Computed values

## Zr(CH3CH(CH2)CH3)CpCl2 adsorbed on Al-terminated D023-ZrAl3(110)
rev-vdW-DF2 results
max. Zr-Cl bond length (adsorbate): 2.67 Å